Computed values

| crystal | symmetry | case | theory | remark | result |
|---|---|---|---|---|---|
| (-231)-oriented Y15Ga3TeS11 surface | P1 | - | r2SCAN meta-GGA | on the first side of (−231), with the saddle 0.17 eV below the gas | energy barrier for dissociating gaseous NH3 on the surface (r²SCAN) 0.00 eV |
| (01-18)-oriented LaZr3C2N2 surface | R-3m | - | r2SCAN meta-GGA | on (01−18), with the saddle 0.39 eV below the gas | energy barrier for dissociating gaseous NH3 on the surface (r²SCAN) 0.00 eV |
| (100)-oriented ScHf3C4 surface | Pm-3m | - | r2SCAN meta-GGA | on the ScHfC2 side of (100), with the saddle 0.16 eV below the gas | energy barrier for dissociating gaseous NH3 on the surface (r²SCAN) 0.00 eV |
| (13-41)-oriented Li3Mg22ZrGe13 surface | R3 | - | r2SCAN meta-GGA | on the Mg12Zr side of (13−41), with the saddle 0.62 eV below the gas | energy barrier for dissociating gaseous NH3 on the surface (r²SCAN) 0.00 eV |
| (112)-oriented YNi4Zn2 surface | I4/mmm | - | r2SCAN meta-GGA | on (112), with the saddle 0.04 eV below the gas | energy barrier for dissociating gaseous NH3 on the surface (r²SCAN) 0.00 eV |
| (110)-oriented Ca2ZnN2 surface | I4/mmm | - | r2SCAN meta-GGA | on (110), with the saddle 0.17 eV below the gas | energy barrier for dissociating gaseous NH3 on the surface (r²SCAN) 0.00 eV |
| (101)-oriented HfMnSi surface | Pnma | - | r2SCAN meta-GGA | on (101), with the saddle 0.58 eV below the gas | energy barrier for dissociating gaseous NH3 on the surface (r²SCAN) 0.00 eV |
| Mn2Si | C2/m | (001) surface | r2SCAN meta-GGA | on the Mn side of (001), next to Mn | energy barrier for dissociating gaseous NH3 on the surface (r²SCAN) 0.14 eV; dissociation barrier of adsorbed NH3 (r2SCAN) 1.33 eV; r2SCAN transition-state energy for NH3 dissociation 0.14 eV; dissociative chemisorption energy of NH3 with fragments on neighbouring sites at the r²SCAN level -0.50 eV |
| (102)-oriented Ca2HgGa surface | Pmc21 | - | r2SCAN meta-GGA | on the CaGa side of (102), N next to Ca, H to Ca and Ga | energy barrier for dissociating gaseous NH3 on the surface (r²SCAN) 0.16 eV; dissociation barrier of adsorbed NH3 (r2SCAN) 1.00 eV; r2SCAN transition-state energy for NH3 dissociation 0.16 eV; dissociative chemisorption energy of NH3 with fragments on neighbouring sites at the r²SCAN level -1.05 eV |
| Ti4N5H | I4 | (130) surface | r2SCAN meta-GGA | on (130), with the saddle 0.39 eV below the gas | energy barrier for dissociating gaseous NH3 on the surface (r²SCAN) 0.00 eV |
| (111)-oriented Ba2SrSi4 surface | P42/mnm | - | r2SCAN meta-GGA | on (111), N next to Ba, H to Ba and Si | energy barrier for dissociating gaseous NH3 on the surface (r²SCAN) 0.00 eV; dissociation barrier of adsorbed NH3 (r2SCAN) 0.78 eV; r2SCAN transition-state energy for NH3 dissociation 0 eV |
| SrCu9In2 | P4/mbm | (001) surface | r2SCAN meta-GGA | on the Cu side of (001), next to Cu | energy barrier for dissociating gaseous NH3 on the surface (r²SCAN) 0.51 eV; dissociation barrier of adsorbed NH3 (r2SCAN) 1.51 eV; r2SCAN transition-state energy for NH3 dissociation 0.51 eV; dissociative chemisorption energy of NH3 with fragments on neighbouring sites at the r²SCAN level -0.23 eV |
| (010)-oriented HfCu6Ga2Al2Ge2 surface | Immm | - | r2SCAN meta-GGA | on the HfGa2Ge2 side of (010), with the saddle 0.18 eV below the gas | energy barrier for dissociating gaseous NH3 on the surface (r²SCAN) 0.00 eV |
| D019 WCo3 | P63/mmc | (0001) surface | r2SCAN meta-GGA | on (0001), with the saddle 0.05 eV below the gas | energy barrier for dissociating gaseous NH3 on the surface (r²SCAN) 0.00 eV |
| Sc2NSe | R-3m | (11-20) surface | r2SCAN meta-GGA | on (11−20), with the saddle 0.82 eV below the gas | energy barrier for dissociating gaseous NH3 on the surface (r²SCAN) 0.00 eV |
| (001)-oriented Ba4Zn2O surface | P4/mmm | - | r2SCAN meta-GGA | on the BaO side of (001), with the saddle 0.44 eV below the gas | energy barrier for dissociating gaseous NH3 on the surface (r²SCAN) 0.00 eV |
| (001)-oriented La18OTe35 surface | Pm | - | r2SCAN meta-GGA | on the OTe8 side of (001), with the saddle 0.56 eV below the gas | energy barrier for dissociating gaseous NH3 on the surface (r²SCAN) 0.00 eV |
| (021)-oriented UZr3C4 surface | Cmmm | - | r2SCAN meta-GGA | on (021), with the saddle 0.16 eV below the gas | energy barrier for dissociating gaseous NH3 on the surface (r²SCAN) 0.00 eV |
| CuAu-ordered GaAlAs2 | P-4m2 | (112) surface | r2SCAN meta-GGA | on (112), with the saddle 0.44 eV below the gas | energy barrier for dissociating gaseous NH3 on the surface (r²SCAN) 0.00 eV |
| (111)-oriented CrB-type yttrium monosilicide surface | - | - | r2SCAN meta-GGA | on (111), with the saddle 0.06 eV below the gas | energy barrier for dissociating gaseous NH3 on the surface (r²SCAN) 0.00 eV |
| (100)-oriented TiNb2O6 surface | P42/mnm | - | r2SCAN meta-GGA | on (100), N next to Ti, H to O | energy barrier for dissociating gaseous NH3 on the surface (r²SCAN) 0.28 eV; dissociation barrier of adsorbed NH3 (r2SCAN) 1.60 eV; r2SCAN transition-state energy for NH3 dissociation 0.28 eV |
| ScTiC2 | R-3m | (01-12) surface | r2SCAN meta-GGA | on the ScTi side of (01−12) | energy barrier for dissociating gaseous NH3 on the surface (r²SCAN) 0.00 eV |
| (310)-oriented NaY4GaS4 surface | I4/m | - | r2SCAN meta-GGA | on (310), with the saddle 0.26 eV below the gas | energy barrier for dissociating gaseous NH3 on the surface (r²SCAN) 0.00 eV |
| (111)-oriented CaLaCoCuGe2N2 surface | Pmm2 | - | r2SCAN meta-GGA | on the second side of (111), with the saddle 0.14 eV below the gas | energy barrier for dissociating gaseous NH3 on the surface (r²SCAN) 0.00 eV |
| (101)-oriented ordered Sr2Ge0.5Si0.5 surface | P4/mmm | - | r2SCAN meta-GGA | on (101) | energy barrier for dissociating gaseous NH3 on the surface (r²SCAN) 0.00 eV |
| Y5SiTe4 | C2/m | (31-2) surface | r2SCAN meta-GGA | on (31−2), N next to Y, H to Si and Y | energy barrier for dissociating gaseous NH3 on the surface (r²SCAN) 0.04 eV; dissociation barrier of adsorbed NH3 (r2SCAN) 1.07 eV; r2SCAN transition-state energy for NH3 dissociation 0.04 eV |
| (210)-oriented LiSrAs surface | Pnma | - | r2SCAN meta-GGA | on (210), with the saddle 0.07 eV below the gas | energy barrier for dissociating gaseous NH3 on the surface (r²SCAN) 0.00 eV |
| (310)-oriented Sc5GaS4 surface | I4/m | - | r2SCAN meta-GGA | on (310), N next to Sc, H to Ga and Sc | energy barrier for dissociating gaseous NH3 on the surface (r²SCAN) 0.10 eV; dissociation barrier of adsorbed NH3 (r2SCAN) 1.03 eV; r2SCAN transition-state energy for NH3 dissociation 0.1 eV; dissociative chemisorption energy of NH3 with fragments on neighbouring sites at the r²SCAN level -0.67 eV |
| Ca3VAs3 | Pnma | (001) surface | r2SCAN meta-GGA | on (001), with the saddle 0.12 eV below the gas | energy barrier for dissociating gaseous NH3 on the surface (r²SCAN) 0.00 eV |
| (010)-oriented PrNi surface | Cmcm | - | r2SCAN meta-GGA | on (010), with the saddle 0.01 eV below the gas | energy barrier for dissociating gaseous NH3 on the surface (r²SCAN) 0.00 eV |
| YNi4Si | Cmmm | (110) surface | r2SCAN meta-GGA | on the YNi side of (110), with the saddle 0.35 eV below the gas | energy barrier for dissociating gaseous NH3 on the surface (r²SCAN) 0.00 eV |
| (001)-oriented Ca2AgN surface | Cmcm | - | r2SCAN meta-GGA | on (001), with the saddle 0.40 eV below the gas | energy barrier for dissociating gaseous NH3 on the surface (r²SCAN) 0.00 eV |